Calculated properties

compound & symmetry & system & functional & result \\
\hline
Pd3Al & I4/mmm, no. 139 & - & r²SCAN+rVV10 & electronic density of states near the Fermi level (within about 0.2 eV) 0.432 states/eV per atom; ⟨v_F⟩ 5.775 10⁵ m/s \\
rock-salt GeC & Fm-3m & - & DFT (LDA) & electronic density of states near the Fermi level (within about 0.2 eV) 0.433 states/eV per atom; ⟨v_F⟩ 7.216 10⁵ m/s \\
Cu4ZnAl & C2/m, no. 12 & - & PBEsol+D3(BJ) & electronic density of states near the Fermi level (within about 0.2 eV) 0.271 states/eV per atom \\
CrMnAl & I4mm, no. 107 & - & DFT-PBEsol & electronic density of states near the Fermi level (within about 0.2 eV) 0.512 states/eV per atom; ⟨v_F⟩ 3.247 10⁵ m/s; G_H 140.9 GPa; Young's modulus (Voigt–Reuss–Hill average) 346.6 GPa; elastic stiffness coefficient c11 408.7 GPa; elastic stiffness coefficient c12 106.1 GPa \\
Zr2TiWSi4 & Pm, no. 6 & under biaxial strain of +0.75% in the (001) plane & rev-vdW-DF2 & electronic density of states near the Fermi level (within about 0.2 eV) 0.545 states/eV per atom \\
VRu3 & I4/mmm, no. 139 & - & WC & electronic density of states near the Fermi level (within about 0.2 eV) 1.124 states/eV per atom; ⟨v_F⟩ 4.188 10⁵ m/s \\
Ni2Cu2In5Bi & P3m1, no. 156 & at the lattice parameters of Ni2Ag2In5Bi & SG4 & electronic density of states near the Fermi level (within about 0.2 eV) 0.478 states/eV per atom \\
Co5Fe & Cmmm, no. 65 & - & DFT-HSE06 & electronic density of states near the Fermi level (within about 0.2 eV) 0.320 states/eV per atom; spin polarization P close to the Fermi level -30.46 %; maximum spin magnetic moment on a single atom 3.338 Bohr magnetons \\
Mg2Y3 & P4/mmm, no. 123 & - & optPBE-vdW & electronic density of states near the Fermi level (within about 0.2 eV) 1.340 states/eV per atom \\
CdRuNi2C & P4/mmm, no. 123 & - & WC & electronic density of states near the Fermi level (within about 0.2 eV) 0.431 states/eV per atom \\
IrPtNiGa & P4/nmm, no. 129 & - & DFT-r2SCAN & electronic density of states near the Fermi level (within about 0.2 eV) 0.688 states/eV per atom; spin polarization P close to the Fermi level -50.39 %; maximum spin magnetic moment on a single atom 0.960 Bohr magnetons \\
LuAgP2 & P4/nmm, no. 129 & - & optB86b-vdW & electronic density of states near the Fermi level (within about 0.2 eV) 0.267 states/eV per atom \\
Ta3ZrW2C3 & P3m1, no. 156 & - & SCAN & electronic density of states near the Fermi level (within about 0.2 eV) 0.455 states/eV per atom \\
TiVO4 & I-4m2 & on the lattice of TiNbO4 & TPSS & electronic density of states near the Fermi level (within about 0.2 eV) 0.616 states/eV per atom; spin polarization P close to the Fermi level 99.89 %; maximum spin magnetic moment on a single atom 1.029 Bohr magnetons \\
Au2SnSb & P4/mmm, no. 123 & under uniaxial strain of -1.6% in the [110] direction & DFT-HSE06 & electronic density of states near the Fermi level (within about 0.2 eV) 0.377 states/eV per atom; ⟨v_F⟩ 12.53 10⁵ m/s \\
Pd4LiAg2 & Immm, no. 71 & - & DFT-PBEsol & electronic density of states near the Fermi level (within about 0.2 eV) 0.627 states/eV per atom \\